Within r²SCAN+rVV10, NbTiSiGe (Pm, no. 6) (on the lattice of ZrTiSiGe) is found to have an average DOS within approximately ±0.2 eV of the Fermi level of 0.566 states/eV per atom.